According to binary-encounter-Bethe (BEB) theory on Hartree-Fock orbitals with an ωB97M-V threshold, gaseous [MgF2]2 (name: magnesium difluoride dimer) (remark: not checked against measurements; its ionization threshold is unsure) has a Maxwellian electron-impact ionization rate coefficient at Te = 2 eV of 4.2e-17 m³/s, a Maxwellian electron-impact ionization rate coefficient at Te = 3 eV of 5.5e-16 m³/s, a Maxwellian electron-impact ionization rate coefficient at Te = 5 eV of 5.3e-15 m³/s and a Maxwellian electron-impact ionization rate coefficient at Te = 10 eV of 3.7e-14 m³/s. At the optB88-vdW//rev-vdW-DF2 level, CF₃C(O)CO* dissociation into CF₃CO* and CO* on Rh(211) (remark: the same calculation in rev-vdW-DF2 missed its lab check) shows a forward activation barrier from the adsorbed reactant of 0.47 eV. According to rev-vdW-DF2, the dissociation step *CHC → *CH + *C on the (110) facet of Mo has a C–C distance at the transition state (breaking bond) of 2.05 angstrom, a modulus of the imaginary harmonic frequency of the transition structure on a rigid slab of 426 1/cm, a q_Bader(ads) at the TS of -1.65 e and a ZPE(TS) − ZPE(reactant state) of -0.07 eV. According to r2SCAN on r2SCAN+rVV10 geometries, intact adsorbed HCOOH on (2×1)-reconstructed Si(100) surface with one Si–OH and one Si–H per dimer, all Si–OH on the same side of the row (coverage 0.85 per nm²) (remark: at best metastable, as a reacted form is lower) has a ΔE_vac (adsorbate-covered minus adsorbate-free surface) of 0.05 eV. At the r2SCAN+rVV10 level, an N atom (in C8H24N4Ta; bonded to 2 C and Ta; accepting an H bond from O; one of 4 alike) of the adsorbed product of the step O-H* + Ta(NMe2)5 → O-Ta(NMe2)4* + HNMe2 on hydroxylated α-Al₂O₃ (0001) facet with bridge-bonded OH at a surface concentration of 15.3/nm² (coverage 0.73 per nm²) (remark: the product may have lower forms) shows a N-C bond distance of 1.46 angstrom, a N-Ta bond distance of 2.13 angstrom, a H···acceptor distance of the hydrogen bond accepted from O of 1.80 angstrom and a height relative to the topmost heavy atom of the surface before adsorption of 2.6 angstrom. According to HSE06, an O vacancy next to 2 substitutional N on 2 neighboring O sites, near the interface of amorphous Al₂O₃ on amorphous InGaZnO₄ (0.7 Å into the amorphous InGaZnO4 from interface 2) (remark: one site in one model) has a net spin magnetic moment in charge state +4 of 0.00 μB. According to r2SCAN, Ru [Fm-3m] (in tension along [100], other stresses relaxed) has a frequency of the softest non-translational phonon mode in a small supercell under 5% tensile strain (negative values denote imaginary modes) of 2.37 THz. According to r2SCAN, Ga migration by the interstitial mechanism in TiSi2 [Fddd] (axes a < b < c) (remark: not checked against measurements) has an energy barrier for migration parallel to [100] of 0.51 eV, an activation energy for migration in three dimensions of 0.59 eV, a dissolution energy of Ga at the rate-limiting saddle point (reference: bulk gallium) of 3.22 eV, an energy of the true interstitial relative to the lowest-energy configuration, in which it occupies a host site of 0.20 eV and a migration barrier for purely interstitial diffusion, without occupying a host lattice site of 0.38 eV. At the a collision-limit estimate on PBE0-D3(BJ) level, the gas-phase reaction Al(vinyl)3 → Al(vinyl)2 + vinyl (remark: not checked against measurements) shows a log10(k∞,max/s⁻¹) at 200 °C of -21.3, a log10(k∞,max/s⁻¹) at 300 °C of -14.2 and a log10(k∞,max/s⁻¹) at 400 °C of -9.2. At the RPBE level, Ge₂Ni₂Y [No. 139] (remark: not checked against measurements) shows a ρ₀λ product along a (constant mean free path approximation) of 12.8 ×10⁻¹⁶ Ω m², a resistivity–mean free path product for transport along c, constant-λ approximation of 9.39 ×10⁻¹⁶ Ω m² and a direction-averaged ρ₀λ product (constant mean free path approximation) of 11.4 ×10⁻¹⁶ Ω m². According to RPBE, the asymmetric 45.0° grain boundary (4 -4 1)/(-1 -14 10) (Σ99) in CsCl-type RuAl (remark: not checked against measurements) has an interfacial energy of the grain boundary of 1.59 J/m2. According to LAK on r2SCAN geometries, an O atom (bonded to 3 In and 2 Zn; 3.59 Å from the defect) at interstitial H (charge -1; as H on metal; nearest metals Zn at 1.6 Å, In at 2.3 Å, In at 2.5 Å, Zn at 2.8 Å and In at 3.1 Å) in amorphous In-Zn oxide (In:Zn = 1:2) (remark: such values missed their lab check; a learned potential made the glass; the structure isn't a minimum in HSE06; usually not the lowest form at this charge; includes a lasting rearrangement of the glass) has an electric quadrupole coupling constant C_Q of the O-17 nucleus of -1.56 MHz. According to r2SCAN+rVV10, a slab model of the antipolar orthorhombic Pbca ZrO₂ (100) surface (free-standing, 6 cation layers) (indexed on a 10.1 × 5.3 × 5.1 Å cell, at -1.5% biaxial strain, bare) (remark: not checked against measurements) has a layer-resolved ECoN averaged over both slab faces, cation layer 1 from the surface of 5.5, a layer-resolved ECoN averaged over both slab faces, cation layer 2 from the surface of 6.8 and a layer-resolved ECoN averaged over both slab faces, cation layer 3 from the surface of 6.9. According to r2SCAN+rVV10, wurtzite Ga0.75Sc0.25N with B on 2.08% of the cation sites (stress-free, one quasi-random Ga35Sc12BN48 cell) has a mass density of 5.344 g/cm3, an effective polar phonon frequency (⊥ c) of 545 1/cm and an effective polar phonon frequency parallel to c of 480 1/cm. At the HSE06 (partly with r2SCAN force constants) + T-matrix and Boltzmann transport level, an Alᵢ center in cubic BP (charge +3, no free-carrier scattering, 1e20 defects/cm³) (remark: the same calculation in r2SCAN missed its lab check on dopants that give free carriers; from a small supercell, whose images affect the defect strongly) shows a phonon heat conductivity at a temperature of 200 K of 437 W/m·K, a phonon heat conductivity at a temperature of 400 K of 194 W/m·K and a phonon heat conductivity at a temperature of 600 K of 135 W/m·K. At the LDA level, wurtzite Al₀.₇₅Sc₀.₂₅N in which Mg replaces 4.17% of the cations and O replaces 4.17% of the anions (stress-free, one quasi-random Al34Sc12Mg2N46O2 cell, lowest unconstrained path found for polarization reversal in 48 formula units) (remark: not checked against measurements) shows a transition-state energy for polarization switching, relative to the initial polar state of 70.2 meV per formula unit. According to PBEsol, Ti-doped polar orthorhombic ZrO₂ (Pca2₁) with Ti on 6.25% of cation sites ((001) film at -3% biaxial strain, one quasi-random Zr30Ti2O64 cell) (remark: not checked against measurements) has a mean static dielectric constant at fixed strain of 25.5, a static dielectric constant normal to the film at fixed strain of 27.8, a mean optical dielectric constant of 5.68, a static relative permittivity εr along the long axis a at constant strain of 22.0, a strain-clamped static dielectric constant εbb of 26.7 and a polar-axis (c) static dielectric constant, strain-clamped of 27.8. According to HSE06, a nearest-neighbor Hᵢ–V_In pair in cubic In₂O₃ (charge -1, spin 1/2, on the In site with 6 O at a mean 2.19 Å, about C1 symmetry, nucleus: In with 6 O at 2.13 to 2.25 Å, 2.25 Å from the atom with the most spin) (remark: this charge is never the stable one; the isotropic part lacks core polarization) has an isotropic part of the ¹¹⁵In hyperfine interaction of -66.6 MHz and an anisotropic ¹¹⁵In hyperfine interaction constant b (A∥ = a + 2b) of -2.42 MHz. At the r2SCAN level, an O atom (neighbours Zn at 1.83 Å (which has 3 O), In at 2.09 Å (5 O), In at 2.11 Å (6 O); 2.98 Å from the defect) at an O vacancy (charge +2; the missing O was bonded to 2 In and 2 Zn; nearest metals Zn at 1.9 Å, In at 2.2 Å, In at 2.3 Å, Zn at 2.5 Å and In at 3.6 Å) in amorphous oxide with a metal composition of In:Ga:Zn = 3:1:2 (remark: not checked against measurements; a learned potential made the glass; without the cell's charged background, about 0.2 eV higher per unit of positive charge; with the core hole its sign may differ) shows an initial-state O 1s core-level shift (CLS) from the mean O binding energy in the defect-free film of 0.13 eV and an O 1s binding energy shift without final-state effects, relative to the same atom in the absence of the defect of 0.64 eV. At the r2SCAN ΔSCF on r2SCAN+rVV10 geometries level, an N atom (bonded to 2 H and C, and to Hf of the surface; donating an H bond to O) of intact adsorbed aniline on bare, unpassivated (001) surface of the monoclinic polymorph of HfO₂ (coverage 0.95 per nm²) (remark: not checked against measurements; the surface is metastable, as it has a lower form) shows a N 1s core-level shift with respect to N bound to 2 H and C in gaseous aniline of 0.49 eV, an initial-state part of the N 1s shift (relative to N bonded to 2 H and C in gaseous aniline) of 1.95 eV and a final-state (screening) part of the N 1s shift (relative to N bonded to 2 H and C in gaseous aniline) of -1.46 eV. According to r2SCAN+rVV10, P42/nmc-phase HfO₂ whose cation sites are 9.38% Pb and whose O sites are 4.69% vacant, the vacancies compensating the dopant (stress-free, one quasi-random Hf29Pb3O61 cell) (remark: the tetragonal cell is distorted, and is tetragonal only on average) has an effective coordination number around Pb of 6.0, a mean bond length around Pb of 2.438 angstrom, an effective coordination number around Hf of 6.6, a mean bond length around Hf of 2.133 angstrom, an effective coordination number around O of 3.3 and a mean bond length around O of 2.141 angstrom. According to r2SCAN+rVV10, dicobalt hexacarbonyl tert-butylacetylene adsorbed on dried amorphous SiO2, with strained, exposed Si and 1.4 free OH per nm² (coverage 0.69 per nm², intact) (remark: one small patch, and a learned potential made the glass; the surface is metastable, as it has a lower form) has a min. d(H···O), H-bond with surface O-H as the donor of 2.02 angstrom. At the LDA level, rock-salt MgO with 1 Be for Mg in 16 formula units ((111) film at 0% biaxial strain, space group R3m, pseudocubic axes a ≤ b ≤ c) (remark: not checked against measurements; includes local shifts around the defects) shows a mean Mg polar displacement ⟨ua⟩ of 0.016 angstrom, a b component of the average Mg polar displacement of 0.016 angstrom, a mean polar displacement Δ_Mg along c of 0.016 angstrom and an ionic polarization P_ion (nominal charges) of 10.5 μC cm⁻². At the PBE0-D3(BJ)//ωB97X-D3(BJ) level, the gas-phase ion-pair formation e⁻ + Zr(NH2)2(NMe2) → Zr(NH2)(NMe2)⁺ + NH2⁻ + e⁻ (remark: not checked against measurements) shows a thermochemical threshold at 0 K of 9.50 eV. According to harmonic transition-state theory on RPBE//rev-vdW-DF2, the dissociation of adsorbed NH₃ into adsorbed NH₂ and adsorbed H on the Ru/Si-terminated (110) surface of CsCl-type RuSi has a 200 °C forward rate constant, log10(k/s⁻¹) of -1.2, a 300 °C forward rate constant, log10(k/s⁻¹) of 1.2, a 400 °C forward rate constant, log10(k/s⁻¹) of 2.8, a log10 of the reverse rate constant in s⁻¹ at 300 °C, per site at unit coverages of 6.1 and a reactive sticking coefficient at 300 °C (log10) of -10.5. At the r2SCAN-D4//ωB97X-D3(BJ) level, the gas-phase dissociative electron attachment e⁻ + SnHI3 → SnHI2 + I⁻ (remark: not checked against measurements) shows a thermochemical threshold at 0 K of -0.62 eV. At the r2SCAN level, F/IrAl(110), CsCl-type substrate, one adsorbed F atom per cell (101 Å² surface cell) (remark: not checked against measurements; a wider cell would probably scatter more) shows a share of surface-reflected electrons that conserve k∥ of 0.98 and an interband reflection probability of electrons of 0.02. At the B2GP-PLYP-D3(BJ)//ωB97X-D3(BJ) level, gaseous GeMe2 (name: dimethylgermanium) (remark: not checked against measurements; a structure keeps a stray imaginary mode) shows a VIE of 8.24 eV, an adiabatic ionization energy (AIE) of 7.81 eV, a vertical electron affinity of 0.41 eV and an adiabatic electron affinity of 0.50 eV. According to r2SCAN, a nearest-neighbor Nᵢ–Cl_C pair in 4H-CSi (4H polytype, charge -1, Cs symmetry, atom: the defect's N, with 3 Si and 1 Cl as neighbours) (remark: further local modes may be missing) has an on-site IFC along the stiffest principal axis (rest of the lattice fixed) of 27.5 eV/Å², an intermediate principal value of the onsite force-constant tensor Φii (all other atoms clamped) of 23.4 eV/Å² and an on-site force constant along the softest direction (all other atoms fixed) of 19.1 eV/Å². At the HSE06 on r2SCAN geometries level, Ni on Ge's site at the 30° Shockley partial in Ge [Fd-3m] (Burgers vector 1/6⟨112⟩, line along ⟨110⟩, glide plane (111), core structure: glide set, with its core atoms paired along the line, one defect per 16.1 Å of line) (remark: not checked against measurements; an electronic state is unsure) shows a most stable charge state at the dislocation core with the Fermi level at mid-gap of -2 e, a ground-state charge of the defect in bulk material away from the dislocation, EF at the middle of the band gap of -1 e, a charge transition level ε(-1/-2) at the dislocation core, relative to the bulk VBM of 0.37 eV, a bulk defect level (0/-1) above Ev of 0.10 eV and a bulk defect level (-1/-2) above Ev of 0.40 eV. According to DLPNO-CCSD(T)/CBS//B3LYP-D4 plus ωB97M-V/SMD solvation, the reaction of H₃O⁺(aq) with the low-k SiOCH model cluster SiF₃-CH₃ that hydrolyzes the Si–C bond (1 further explicit water, etchant at 1 mol/L, associative path) (remark: this method missed its lab check; with so few waters the separated reactants lie too high, so the etchant seems too reactive) has a Gibbs free energy of association of the separated reactants into the reactant complex at 25 °C of 35.9 kJ/mol, a Gibbs free energy of the intermediate (adduct) relative to the separated reactants at 25 °C of 79.1 kJ/mol and a Gibbs energy of the second transition state relative to the separated reactants (Si-O forms, Si-C breaks and H transfer, 25 °C) of 210.5 kJ/mol. According to ωB97M-V/C-PCM//B3LYP-D4, the aqueous cleavage of the In-P bond of InCl2(H2O)-PH2 (a cluster model of InP) by OH⁻ (3 further explicit waters, etchant at 1 mol/L, hydrolysis) (remark: this method missed its lab check; the change with temperature is unreliable; the metal has fewer neighbors than in many solids, so may react far more easily than its film; the metal may hold too few waters; ωB97M-V's barriers on metals are below measured ones) has a log10 of the Eyring rate constant per bond (s⁻¹) at 80 °C and 1 M etchant of -1.7.